| Formula | Space group | System | Theory | Average DOS within approximately ±0.4 eV of the Fermi level [states/eV per atom] |
|---|---|---|---|---|
| Zr2NiAl8 | P4/mmm | neutral Al vacancy (site 2 of 3), 33-atom cell | hybrid DFT (HSE06) | 0.275 |
| Ti4O5 | I4/m, tetragonal | Sb replacing Ti, 1 in 16 | DFT (PBEsol) | 0.455 |
| Ti2MoPd | P4/mmm, tetragonal | Hf replacing Mo, 1 in 8 | DFT (PBEsol) | 0.781 |
| SnIn2GeP4 | Fmm2 | - | DFT (LDA) | 0.172 |